tungsten disulfide (WS2) [P63/mmc, hexagonal]; GW (G0W0 from PBE); calculated band gap 1.38 eV [observed: band gap 1.4 eV (2H, bulk, indirect)]